Computed values

r2SCAN+U predicts that the (100) surface of BiCoO(AsO$_4$) (space group No. 2) (BiO-terminated, with O beneath) has a tensile surface stress averaged over directions of 0.2 N/m.
r²SCAN gives the (10-10) surface of IrSn4 (space group P3121) (ending in half a plane of Sn over Sn) a tensile surface stress averaged over directions of 0.5 N/m.
r²SCAN gives the (101) surface of YScSb (space group P4/nmm) (ending in Sb over Sc) a tensile surface stress averaged over directions of 1.1 N/m.
r²SCAN predicts that the (210) surface of titanium diphosphide (TiP$_2$) (space group No. 62) (terminated by a half-occupied layer of P, with P beneath) has a tensile surface stress averaged over directions of 1.1 N/m.
r2SCAN+rVV10 gives the (01-12) surface of Ba3Al3P5 (space group R-3c) (ending in Al over P and Ba) a tensile surface stress averaged over directions of 0.6 N/m.
r²SCAN predicts that ε-FeSi-type nickel monosilicide(110) surface (Si-terminated, with NiSi beneath) has a tensile surface stress averaged over directions of 3.6 N/m.
r²SCAN gives the (110) surface of AgPtTeO6 (space group C2/c) (ending in PtO (out of PtTeO2) over half a plane of O, half a plane of O, TeO (out of PtTeO2) and O) a tensile surface stress averaged over directions of -0.6 N/m.
r²SCAN predicts that cubic holmium dihydride(110) surface (terminated by a half-occupied layer of HoH$_2$, with HoH$_2$ beneath) has a tensile surface stress averaged over directions of 0.8 N/m.
r²SCAN predicts that Ge$_4$Se$_3$S(010) surface (space group No. 31) (Ge$_2$Se$_2$-terminated, with Ge$_2$SeS beneath) has a tensile surface stress averaged over directions of 0.4 N/m.
r²SCAN gives SrCaGa$_2$N$_2$(110) surface (space group No. 99) (SrCaGa$_2$N$_2$-terminated, with SrCaGa$_2$N$_2$ beneath) a tensile surface stress averaged over directions of 1.3 N/m.
r²SCAN gives Y$_4$GeS$_3$(100) surface (space group No. 139) (Y$_4$GeS$_3$-terminated, with Y$_4$GeS$_3$ beneath) a tensile surface stress averaged over directions of 1.4 N/m.
r2SCAN+rVV10 gives C$_2$H$_3$KS$_3$(101) surface (space group No. 14) (H-terminated, with H (out of CH), CH (out of KCHS), S, S, KS (out of KCHS), C (out of CH) and H beneath) a tensile surface stress averaged over directions of 0.1 N/m.